Simulation summary

Task: estimate the r2SCAN meta-GGA result for Lu3GeS2 in C2/c.
Answer: width of the energy window where the principal components of Re ε differ in sign 0.00 eV, CIELAB chroma 3, L* colour parameter 62, redness (a*) 1, CIELAB yellow-blue coordinate b* -2 and smallest principal plasma frequency ħω_p 4.24 eV

Task: estimate the r2SCAN meta-GGA result for LaSiI in #164.
Answer: width of the energy window where the principal components of Re ε differ in sign 1.08 eV, CIELAB chroma 9, L* colour parameter 61, redness (a*) 8, CIELAB yellow-blue coordinate b* 5 and smallest principal plasma frequency ħω_p 0.30 eV

Task: estimate the r2SCAN meta-GGA result for Na<sub>5</sub>Ge<sub>3</sub> in #193.
Answer: width of the energy window where the principal components of Re ε differ in sign 0.00 eV, CIELAB chroma 5, L* colour parameter 70, redness (a*) 5, CIELAB yellow-blue coordinate b* 2 and smallest principal plasma frequency ħω_p 1.60 eV

Task: estimate the r2SCAN+rVV10 result for Sn<sub>3</sub>S<sub>4</sub> in #221.
Answer: width of the energy window where the principal components of Re ε differ in sign 0.00 eV, CIELAB chroma 24, L* colour parameter 62, redness (a*) -10, CIELAB yellow-blue coordinate b* -22 and smallest principal plasma frequency ħω_p 5.11 eV

Q: What does r2SCAN meta-GGA give for InCd<sub>4</sub>Cu<sub>4</sub>Pd in #160?
A: The width of the energy window where the principal components of Re ε differ in sign is 0.00 eV, the CIELAB chroma is 10, the L* colour parameter is 77, the redness (a*) is 10, the CIELAB yellow-blue coordinate b* is 0.0 and the smallest principal plasma frequency ħω_p is 7.74 eV.

Task: estimate the r2SCAN meta-GGA result for UMn2 in Fd-3m.
Answer: width of the energy window where the principal components of Re ε differ in sign 0.00 eV, CIELAB chroma 3, L* colour parameter 82, redness (a*) 2, CIELAB yellow-blue coordinate b* 2 and smallest principal plasma frequency ħω_p 3.04 eV

Task: estimate the r2SCAN meta-GGA result for Sn<sub>2</sub>Cu<sub>2</sub>La in #129.
Answer: width of the energy window where the principal components of Re ε differ in sign 0.00 eV, CIELAB chroma 2, L* colour parameter 77, redness (a*) 0.00, CIELAB yellow-blue coordinate b* 2 and smallest principal plasma frequency ħω_p 3.61 eV

Q: What does r2SCAN meta-GGA give for Cu<sub>3</sub>Ge<sub>15</sub>O<sub>26</sub> in #1?
A: The width of the energy window where the principal components of Re ε differ in sign is 0.00 eV, the CIELAB chroma is 5, the L* colour parameter is 53, the redness (a*) is -2, the CIELAB yellow-blue coordinate b* is 5 and the smallest principal plasma frequency ħω_p is 0.03 eV.

Task: estimate the r2SCAN meta-GGA result for Na2Zn17 in R-3m.
Answer: width of the energy window where the principal components of Re ε differ in sign 0.00 eV, CIELAB chroma 0.0, L* colour parameter 90, redness (a*) 0.00, CIELAB yellow-blue coordinate b* 0.0 and smallest principal plasma frequency ħω_p 5.21 eV

Q: What does r2SCAN meta-GGA give for Al<sub>3</sub>ThC<sub>3</sub> in #194?
A: The width of the energy window where the principal components of Re ε differ in sign is 0.59 eV, the CIELAB chroma is 6, the L* colour parameter is 66, the redness (a*) is -5, the CIELAB yellow-blue coordinate b* is -3 and the smallest principal plasma frequency ħω_p is 1.13 eV.

Task: estimate the r2SCAN meta-GGA result for Ti<sub>6</sub>LiN<sub>7</sub> in #148.
Answer: width of the energy window where the principal components of Re ε differ in sign 0.00 eV, CIELAB chroma 29, L* colour parameter 59, redness (a*) 27, CIELAB yellow-blue coordinate b* 13 and smallest principal plasma frequency ħω_p 4.34 eV